| compound | symmetry | system | theory | remark | result |
|---|---|---|---|---|---|
| Ba2GaNbO6 | Fm-3m | K substituting for Ba | the study of a defect in DD-RSH-CAM (with r2SCAN's lattice and size correction) | - | donor ionisation energy EC − ED calculated with DD-RSH-CAM 4.93 eV; DD-RSH-CAM acceptor transition level of the defect relative to the valence band maximum 1.29 eV; deepest defect level from the nearest band edge (DD-RSH-CAM) 1.29 eV |
| Ag2GeMgS4 | I-4 | S-site vacancy | the study of a defect in DD-RSH-CAM (with r2SCAN+rVV10's lattice and size correction) | - | donor ionisation energy EC − ED calculated with DD-RSH-CAM 2.28 eV; DD-RSH-CAM acceptor transition level of the defect relative to the valence band maximum 2.91 eV; distance of the deepest anion-vacancy transition level from the closest band edge in DD-RSH-CAM 0.97 eV |
| Ag2Cs2S2SnTe2 | C2/c | S-site vacancy | the study of a defect in DD-RSH-CAM (with r2SCAN+rVV10's lattice and size correction) | - | donor ionisation energy EC − ED calculated with DD-RSH-CAM 2.27 eV; distance of the deepest anion-vacancy transition level from the closest band edge in DD-RSH-CAM 0.69 eV |
| Ba2F2HgMgP2 | P-4m2 | F-site vacancy | the study of a defect in DD-RSH-CAM (with r2SCAN+rVV10's lattice and size correction) | - | donor ionisation energy EC − ED calculated with DD-RSH-CAM 0.22 eV; distance of the deepest anion-vacancy transition level from the closest band edge in DD-RSH-CAM 0.22 eV |
| BaCu2TeSe | Pnma | interstitial H | the study of a defect in DD-RSH-CAM (with r2SCAN's lattice and size correction) | - | donor ionisation energy EC − ED calculated with DD-RSH-CAM 1.12 eV; DD-RSH-CAM acceptor transition level of the defect relative to the valence band maximum 0.79 eV; deepest defect level from the nearest band edge (DD-RSH-CAM) 0.79 eV; ΔE_form(H_i, q = +1, EF = E_VBM) from DD-RSH-CAM with a H2(g) reservoir 1.49 eV |
| Al2MgO4 | P3m1 | N substituting for O | the study of a defect in DD-RSH-CAM (with r2SCAN's lattice and size correction) | - | donor ionisation energy EC − ED calculated with DD-RSH-CAM 6.24 eV; DD-RSH-CAM acceptor transition level of the defect relative to the valence band maximum 3.38 eV; deepest defect level from the nearest band edge (DD-RSH-CAM) 3.38 eV |
| AgBaFTe | P4/nmm | Te-site vacancy | the study of a defect in DD-RSH-CAM (with r2SCAN+rVV10's lattice and size correction) | - | donor ionisation energy EC − ED calculated with DD-RSH-CAM 2.27 eV; DD-RSH-CAM acceptor transition level of the defect relative to the valence band maximum 2.70 eV; deepest defect level from the nearest band edge (DD-RSH-CAM) 0.80 eV |
| Cd3Te2Cl2 | Amm2 | Cl vacancy | the study of a defect in DD-RSH-CAM (with r2SCAN+rVV10's lattice and size correction) | - | donor ionisation energy EC − ED calculated with DD-RSH-CAM 0.71 eV; DD-RSH-CAM acceptor transition level of the defect relative to the valence band maximum 1.88 eV; distance of the deepest anion-vacancy transition level from the closest band edge in DD-RSH-CAM 0.71 eV |
| HfI6In2 | P2_1/c | Te substituting for I | the study of a defect in DD-RSH-CAM (on r2SCAN+rVV10's structures) | - | donor ionisation energy EC − ED calculated with DD-RSH-CAM 1.66 eV; DD-RSH-CAM acceptor transition level of the defect relative to the valence band maximum 0.94 eV; deepest defect level from the nearest band edge (DD-RSH-CAM) 0.94 eV |
| O8Si3Zn2 | P4_332 | La substituting for Zn | the study of a defect in DD-RSH-CAM (on r2SCAN's structures) | - | donor ionisation energy EC − ED calculated with DD-RSH-CAM 0.73 eV; deepest defect level from the nearest band edge (DD-RSH-CAM) 0.73 eV |
| BaFHgKSSe | Pmmn | F-site vacancy | a hydrogen-like model (on r2SCAN+rVV10's band mass) | a hydrogen-like estimate | donor ionisation energy EC − ED calculated with DD-RSH-CAM 0.02 eV; distance of the deepest anion-vacancy transition level from the closest band edge in DD-RSH-CAM 0.02 eV |
| CdSiTe3 | C2221 | Te vacancy | the study of a defect in DD-RSH-CAM (in r2SCAN+rVV10's lattice) | - | donor ionisation energy EC − ED calculated with DD-RSH-CAM 1.62 eV; DD-RSH-CAM acceptor transition level of the defect relative to the valence band maximum 1.52 eV; distance of the deepest anion-vacancy transition level from the closest band edge in DD-RSH-CAM 0.56 eV |
| Ag4BaS8Si2Sr | P222 | S-site vacancy | the study of a defect in DD-RSH-CAM (with r2SCAN+rVV10's lattice and size correction) | - | donor ionisation energy EC − ED calculated with DD-RSH-CAM 2.41 eV; distance of the deepest anion-vacancy transition level from the closest band edge in DD-RSH-CAM 0.15 eV |
| ZnGa2SnN4 | Pc | N vacancy | a hydrogen-like model (on r2SCAN's band mass) | a hydrogen-like estimate | donor ionisation energy EC − ED calculated with DD-RSH-CAM 0.02 eV; deepest defect level from the nearest band edge (DD-RSH-CAM) 0.02 eV |
| Al3InO6 | R3 | H in an interstitial position | the study of a defect in DD-RSH-CAM (with r2SCAN's lattice and size correction) | - | donor ionisation energy EC − ED calculated with DD-RSH-CAM 1.27 eV; DD-RSH-CAM acceptor transition level of the defect relative to the valence band maximum 6.02 eV; deepest defect level from the nearest band edge (DD-RSH-CAM) 1.27 eV; ΔE_form(H_i, q = +1, EF = E_VBM) from DD-RSH-CAM with a H2(g) reservoir -3.03 eV |
| GeO4Zn2 | I-42d | H in an interstitial position | the study of a defect in DD-RSH-CAM (with r2SCAN's lattice and size correction) | - | donor ionisation energy EC − ED calculated with DD-RSH-CAM 0.27 eV; DD-RSH-CAM acceptor transition level of the defect relative to the valence band maximum 5.56 eV; deepest defect level from the nearest band edge (DD-RSH-CAM) 0.27 eV; ΔE_form(H_i, q = +1, EF = E_VBM) from DD-RSH-CAM with a H2(g) reservoir -3.57 eV |
| Cs2MgTe4Zn2 | Ibam | Cu substituting for Zn | the study of a defect in DD-RSH-CAM (with r2SCAN's lattice and size correction) | - | donor ionisation energy EC − ED calculated with DD-RSH-CAM 3.56 eV; DD-RSH-CAM acceptor transition level of the defect relative to the valence band maximum 1.48 eV; deepest defect level from the nearest band edge (DD-RSH-CAM) 1.48 eV |
| B3GeNa | R-3m | H in an interstitial position | the study of a defect in DD-RSH-CAM (with r2SCAN+rVV10's lattice and size correction) | - | donor ionisation energy EC − ED calculated with DD-RSH-CAM 1.57 eV; DD-RSH-CAM acceptor transition level of the defect relative to the valence band maximum 2.00 eV; deepest defect level from the nearest band edge (DD-RSH-CAM) 1.57 eV; ΔE_form(H_i, q = +1, EF = E_VBM) from DD-RSH-CAM with a H2(g) reservoir 0.65 eV |
| zincblende BN | - | C substituting for N | the study of a defect in DD-RSH-CAM (with r2SCAN+rVV10's lattice and size correction) | - | donor ionisation energy EC − ED calculated with DD-RSH-CAM 6.00 eV; DD-RSH-CAM acceptor transition level of the defect relative to the valence band maximum 1.44 eV; deepest defect level from the nearest band edge (DD-RSH-CAM) 1.44 eV |
| rocksalt BaO | - | K substituting for Ba | the study of a defect in DD-RSH-CAM (with r2SCAN's lattice and size correction) | - | donor ionisation energy EC − ED calculated with DD-RSH-CAM 3.86 eV; DD-RSH-CAM acceptor transition level of the defect relative to the valence band maximum 1.24 eV; deepest defect level from the nearest band edge (DD-RSH-CAM) 1.24 eV |
| Li2CdGeO4 | Pc | interstitial H | the study of a defect in DD-RSH-CAM (with r2SCAN's lattice and size correction) | - | donor ionisation energy EC − ED calculated with DD-RSH-CAM 0.68 eV; DD-RSH-CAM acceptor transition level of the defect relative to the valence band maximum 5.57 eV; deepest defect level from the nearest band edge (DD-RSH-CAM) 0.68 eV; ΔE_form(H_i, q = +1, EF = E_VBM) from DD-RSH-CAM with a H2(g) reservoir -3.60 eV |
| double perovskite AlNbO6Sr2 | - | Na substituting for Sr | the study of a defect in DD-RSH-CAM (with r2SCAN's lattice and size correction) | - | donor ionisation energy EC − ED calculated with DD-RSH-CAM 4.59 eV; DD-RSH-CAM acceptor transition level of the defect relative to the valence band maximum 1.28 eV; deepest defect level from the nearest band edge (DD-RSH-CAM) 1.28 eV |
| La3O6Sc | R-3 | H in an interstitial position | the study of a defect in DD-RSH-CAM (with r2SCAN's lattice and size correction) | - | donor ionisation energy EC − ED calculated with DD-RSH-CAM 2.41 eV; DD-RSH-CAM acceptor transition level of the defect relative to the valence band maximum 4.50 eV; deepest defect level from the nearest band edge (DD-RSH-CAM) 2.41 eV; ΔE_form(H_i, q = +1, EF = E_VBM) from DD-RSH-CAM with a H2(g) reservoir -3.06 eV |
| Be2Se3Zn | Cc | H in an interstitial position | the study of a defect in DD-RSH-CAM (with r2SCAN's lattice and size correction) | - | donor ionisation energy EC − ED calculated with DD-RSH-CAM 1.99 eV; DD-RSH-CAM acceptor transition level of the defect relative to the valence band maximum 1.96 eV; deepest defect level from the nearest band edge (DD-RSH-CAM) 1.96 eV; ΔE_form(H_i, q = +1, EF = E_VBM) from DD-RSH-CAM with a H2(g) reservoir 0.62 eV |
| zincblende BeTe | - | H in an interstitial position | the study of a defect in DD-RSH-CAM (with r2SCAN's lattice and size correction) | - | donor ionisation energy EC − ED calculated with DD-RSH-CAM 1.90 eV; DD-RSH-CAM acceptor transition level of the defect relative to the valence band maximum 1.04 eV; deepest defect level from the nearest band edge (DD-RSH-CAM) 1.04 eV; ΔE_form(H_i, q = +1, EF = E_VBM) from DD-RSH-CAM with a H2(g) reservoir 1.38 eV |
| HfPbS3 | Pnma | S-site vacancy | a hydrogen-like model (on r2SCAN's band mass) | a hydrogen-like estimate | donor ionisation energy EC − ED calculated with DD-RSH-CAM 0.00 eV; deepest defect level from the nearest band edge (DD-RSH-CAM) 0.01 eV |
| calcite-type GaBO3 | R-3c | F on O's site | the study of a defect in DD-RSH-CAM (with r2SCAN's lattice and size correction) | - | donor ionisation energy EC − ED calculated with DD-RSH-CAM 0.72 eV; DD-RSH-CAM acceptor transition level of the defect relative to the valence band maximum 7.25 eV; deepest defect level from the nearest band edge (DD-RSH-CAM) 0.72 eV |
| chalcopyrite CdSiAs2 | I-42d | As vacancy | the study of a defect in DD-RSH-CAM (on r2SCAN+rVV10's structures) | - | donor ionisation energy EC − ED calculated with DD-RSH-CAM 1.29 eV; DD-RSH-CAM acceptor transition level of the defect relative to the valence band maximum 0.51 eV; distance of the deepest anion-vacancy transition level from the closest band edge in DD-RSH-CAM 0.51 eV |
| orthorhombic Y2Mo3O12 | Pbcn | interstitial H | the study of a defect in DD-RSH-CAM (with r2SCAN's lattice and size correction) | - | donor ionisation energy EC − ED calculated with DD-RSH-CAM 2.98 eV; DD-RSH-CAM acceptor transition level of the defect relative to the valence band maximum 7.78 eV; deepest defect level from the nearest band edge (DD-RSH-CAM) 2.98 eV; ΔE_form(H_i, q = +1, EF = E_VBM) from DD-RSH-CAM with a H2(g) reservoir -4.33 eV |
| Al4GeMgN6 | P2_1 | N-site vacancy | the study of a defect in DD-RSH-CAM (with r2SCAN's lattice and size correction) | - | donor ionisation energy EC − ED calculated with DD-RSH-CAM 2.64 eV; DD-RSH-CAM acceptor transition level of the defect relative to the valence band maximum 3.73 eV; deepest defect level from the nearest band edge (DD-RSH-CAM) 2.64 eV |
| Mg4O5Zn | C2/m | Zr substituting for Mg | the study of a defect in DD-RSH-CAM (with r2SCAN's lattice and size correction) | - | donor ionisation energy EC − ED calculated with DD-RSH-CAM 0.64 eV; deepest defect level from the nearest band edge (DD-RSH-CAM) 1.25 eV |
| AgAlTe2 | I-42d | Te vacancy | the study of a defect in DD-RSH-CAM (with r2SCAN+rVV10's lattice and size correction) | - | donor ionisation energy EC − ED calculated with DD-RSH-CAM 1.94 eV; DD-RSH-CAM acceptor transition level of the defect relative to the valence band maximum 1.39 eV; distance of the deepest anion-vacancy transition level from the closest band edge in DD-RSH-CAM 1.18 eV |